ωB97X-D3(BJ) gives the bimolecular gas-phase exchange WHBr<sub>4</sub> + AlH<sub>3</sub> → WH<sub>2</sub>Br<sub>3</sub> + AlH<sub>2</sub>Br an internuclear separation of the reacting W–Br bond in the first reactant of 2.42 Å, a Mayer bond index for the W-Br bond that reacts in the first reactant of 1.16, a first reactant's Hirshfeld charge on tungsten of 0.38 e, an Al–H interatomic distance for the bond undergoing reaction in the second reactant of 1.59 Å, an Al-H Mayer BO (reacting bond, reactant 2) of 0.95 and a Hirshfeld charge of the aluminum atom in the second reactant of 0.49 e. ωB97X-D3(BJ) gives the pre-reaction complex of the gas-phase protolysis WBr₃F₂ + HF → WBr₂F₃ + HBr (multiplicity = 2) a r(W–Br) of the scissile bond of 2.50 Å, a W-Br MBO (bond broken on reaction) of 0.88, a r(H–F) of the scissile bond of 0.95 Å, a H-F MBO (bond broken on reaction) of 0.87, a d(W–F) for the bond formed by the reaction of 2.35 Å and a Mayer bond index of the W-F bond that the reaction creates of 0.24. ωB97X-D3(BJ) gives the product complex for the gas-phase abstraction reaction WBr₅ + SiCl₃ → WBr₄ + SiBrCl₃ (on the triplet surface) a r(W–Br) of the scissile bond of 2.79 Å, a W-Br MBO (bond broken on reaction) of 0.31, a d(Si–Br) for the bond formed by the reaction of 2.23 Å and a Mayer bond index of the Si-Br bond that the reaction creates of 1.07.